{"formula": "Co3PtS2Sn", "sg": "R-3m, #166", "xc": "LDA (VWN)", "magnetic moment [μB/atom]": 0.35}